First-principles data

Crystal  Symmetry  System  Theory  Remark  Result  experiment
MgCuLiS2  P3m1  -  r2SCAN  without LO-TO splitting  ω_max(Γ) 379 cm⁻¹  -
Li2B4O7 (LB4)  I41cd  -  r2SCAN  -  crystallographic density Dx 2.41 g/cm³; energy above the convex hull of competing phases 1 meV per atom; cohesive energy of the solid 6.27 eV atom⁻¹  density = 2.44 g/cm³ (diomignite, natural mineral, directly measured)
Ag2ZnP2O7  P42/mnm  gap: own, wavelength: 486, thickness: 500  r2SCAN with independent particles and r2SCAN's gap, at long wavelengths  -  independent-particle refractive index in the long-wavelength limit 1.78; independent-particle birefringence Δn in the long-wavelength limit 0.014  -
InPdTh  P-62m  -  r2SCAN+rVV10  -  V/N 23.0 Å^3/atom  -
LiCoP2Se6  R3  -  r2SCAN+rVV10  -  E_form -0.41 eV atom⁻¹  -
ReSr2LiO6  R-3  -  r2SCAN  -  magnetic moment per atom 0.00 Bohr magnetons per atom  -
Zn2NCl  Ima2  -  the Wannier-Mott model (on r2SCAN's masses and permittivity)  -  exciton radius in the hydrogenic Wannier-Mott model 11.9 Å; Wannier-Mott exciton binding energy 0.138 eV  -
hexagonal gallium monosulfide  -  -  r2SCAN+D4  -  exfoliation energy (E_exf) 15.2 meV Å⁻²  -
Li2Zn3Ga  P63/mmc  -  r2SCAN  -  magnetic moment per atom 0.00 Bohr magnetons per atom  -
AlCaSiH  P3m1  -  DD-r2SCANH  -  DD-r²SCANH direct–fundamental gap difference Eg,dir − Eg 0.81 eV  -
NiDy2As2  P63/mmc  -  PBEsol, at 300 K with vibrations  -  finite-temperature volume V at 300 K (DFT-PBEsol, vibrations included) 20.02 Å^3/atom  -
NbCa3LiN4  Pnna  -  a learned potential, on a structure that the potential relaxed and DFT didn't  -  volume after relaxation with a machine-learning interatomic potential instead of DFT 14.40 Å^3/atom; E_f (MLIP energy and geometry, not DFT-relaxed) -1.075 eV atom⁻¹; MLIP energy above competing phases (MLIP-relaxed structure, no DFT relaxation) 48 meV per atom  -